Compound, Symmetry, System, Functional, Smallest direct quasiparticle gap from G0W0 on top of r2SCAN [eV], "Eg,dir − Eg (G0W0 on r2SCAN) [eV]"
GaAlSb2, P3m1, start: r²SCAN, G₀W₀@r²SCAN, 1.01, 0.00